Simulation summary

Within PBEsol + SOC, dihafnium nitride (P3̄m1) is found to have a resistivity rise at 300 K of 0.39 % per K, a resistivity at 77 K of 6.3 μΩ cm, a resistivity of 8nm wire along best of three axes at 300 K of 47 μΩ cm, a current weighted mean free path at 300 K of 2.8 nm, a Drude lifetime at 300 K of 6.6 fs and an electronic thermal conductivity by Wiedemann Franz at 300 K of 17 W/(m K). Within DFT (r2SCAN), L12 CuAu₃ is found to have a resistivity rise at 300 K of 0.34 % per K, a resistivity at 77 K of 1.1 μΩ cm, a resistivity of 8nm wire along best of three axes at 300 K of 18 μΩ cm, a current weighted mean free path at 300 K of 23 nm, a Drude lifetime at 300 K of 18 fs and an electronic thermal conductivity by Wiedemann Franz at 300 K of 150 W/(m K). Within PBEsol + SOC, Zr2SnC MAX phase (P63/mmc) is found to have a resistivity rise at 300 K of 0.39 % per K, a resistivity at 77 K of 2.5 μΩ cm, a resistivity of 8nm wire along best of three axes at 300 K of 28 μΩ cm, a current weighted mean free path at 300 K of 9.2 nm, a Drude lifetime at 300 K of 13 fs and an electronic thermal conductivity by Wiedemann Franz at 300 K of 41 W/(m K). Within PBEsol + SOC, Ba2CuAu (Pmc21) is found to have a resistivity rise at 300 K of 0.34 % per K, a resistivity at 77 K of 16 μΩ cm, a resistivity of 8nm wire along best of three axes at 300 K of 87 μΩ cm, a current weighted mean free path at 300 K of 5.1 nm, a Drude lifetime at 300 K of 14 fs and an electronic thermal conductivity by Wiedemann Franz at 300 K of 10 W/(m K). La5PtSe4 (I4/mmm) was studied in DFT (r2SCAN), where its resistivity rise at 300 K equals 0.34 % per K, its resistivity at 77 K equals 14 μΩ cm, its resistivity of 8nm wire along best of three axes at 300 K equals 79 μΩ cm, its current weighted mean free path at 300 K equals 4.5 nm, its Drude lifetime at 300 K equals 8.2 fs and its electronic thermal conductivity by Wiedemann Franz at 300 K equals 11 W/(m K). Within PBEsol + SOC, Sc₄Sn₂CN (P3̄m1) is found to have a resistivity rise at 300 K of 0.38 % per K, a resistivity at 77 K of 3.0 μΩ cm, a resistivity of 8nm wire along best of three axes at 300 K of 22 μΩ cm, a current weighted mean free path at 300 K of 9.7 nm, a Drude lifetime at 300 K of 14 fs and an electronic thermal conductivity by Wiedemann Franz at 300 K of 38 W/(m K). YTiPt6 (P4/mmm) was studied in PBEsol + SOC, where its resistivity rise at 300 K equals 0.35 % per K, its resistivity at 77 K equals 3.9 μΩ cm, its resistivity of 8nm wire along best of three axes at 300 K equals 34 μΩ cm, its current weighted mean free path at 300 K equals 12 nm, its Drude lifetime at 300 K equals 22 fs and its electronic thermal conductivity by Wiedemann Franz at 300 K equals 34 W/(m K). Sr2Pb3 (P4/mbm) was studied in PBEsol + SOC, where its resistivity rise at 300 K equals 0.34 % per K, its resistivity at 77 K equals 20 μΩ cm, its resistivity of 8nm wire along best of three axes at 300 K equals 110 μΩ cm, its current weighted mean free path at 300 K equals 3.4 nm, its Drude lifetime at 300 K equals 6.3 fs and its electronic thermal conductivity by Wiedemann Franz at 300 K equals 8.6 W/(m K). Mg₆In₂N (Fm3̄m) was studied in DFT (r2SCAN), where its resistivity rise at 300 K equals 0.37 % per K, its resistivity at 77 K equals 2.3 μΩ cm, its resistivity of 8nm wire along best of three axes at 300 K equals 27 μΩ cm, its current weighted mean free path at 300 K equals 9.7 nm, its Drude lifetime at 300 K equals 11 fs and its electronic thermal conductivity by Wiedemann Franz at 300 K equals 49 W/(m K). Within DFT (r2SCAN), ZrOs (Pm3̄m) is found to have a resistivity rise at 300 K of 0.37 % per K, a resistivity at 77 K of 0.54 μΩ cm, a resistivity of 8nm wire along best of three axes at 300 K of 25 μΩ cm, a current weighted mean free path at 300 K of 58 nm, a Drude lifetime at 300 K of 51 fs and an electronic thermal conductivity by Wiedemann Franz at 300 K of 180 W/(m K). Within DFT (r2SCAN), Ni2Ge (Pnma) is found to have a resistivity rise at 300 K of 0.36 % per K, a resistivity at 77 K of 3.8 μΩ cm, a resistivity of 8nm wire along best of three axes at 300 K of 34 μΩ cm, a current weighted mean free path at 300 K of 6.4 nm, a Drude lifetime at 300 K of 13 fs and an electronic thermal conductivity by Wiedemann Franz at 300 K of 33 W/(m K). Within DFT (r2SCAN), Lu4Ir7Ge6 (Im-3m) is found to have a resistivity rise at 300 K of 0.36 % per K, a resistivity at 77 K of 6.2 μΩ cm, a resistivity of 8nm wire along best of three axes at 300 K of 65 μΩ cm, a current weighted mean free path at 300 K of 7.9 nm, a Drude lifetime at 300 K of 17 fs and an electronic thermal conductivity by Wiedemann Franz at 300 K of 19 W/(m K). Within DFT (r2SCAN), Nb₅Al₂C₃ (R3̄m) is found to have a resistivity rise at 300 K of 0.44 % per K, a resistivity at 77 K of 2.7 μΩ cm, a resistivity of 8nm wire along best of three axes at 300 K of 34 μΩ cm, a current weighted mean free path at 300 K of 8.7 nm, a Drude lifetime at 300 K of 15 fs and an electronic thermal conductivity by Wiedemann Franz at 300 K of 25 W/(m K). Within DFT (r2SCAN), TmPdIn (P-62m) is found to have a resistivity rise at 300 K of 0.34 % per K, a resistivity at 77 K of 9.4 μΩ cm, a resistivity of 8nm wire along best of three axes at 300 K of 31 μΩ cm, a current weighted mean free path at 300 K of 4.7 nm, a Drude lifetime at 300 K of 6.9 fs and an electronic thermal conductivity by Wiedemann Franz at 300 K of 16 W/(m K). Within PBEsol + SOC, ZrSnTe (P4/nmm) is found to have a resistivity rise at 300 K of 0.36 % per K, a resistivity at 77 K of 5.8 μΩ cm, a resistivity of 8nm wire along best of three axes at 300 K of 68 μΩ cm, a current weighted mean free path at 300 K of 13 nm, a Drude lifetime at 300 K of 31 fs and an electronic thermal conductivity by Wiedemann Franz at 300 K of 20 W/(m K). Within DFT (r2SCAN), Cu₃Ag (P4/mmm) is found to have a resistivity rise at 300 K of 0.35 % per K, a resistivity at 77 K of 0.43 μΩ cm, a resistivity of 8nm wire along best of three axes at 300 K of 10 μΩ cm, a current weighted mean free path at 300 K of 33 nm, a Drude lifetime at 300 K of 27 fs and an electronic thermal conductivity by Wiedemann Franz at 300 K of 300 W/(m K).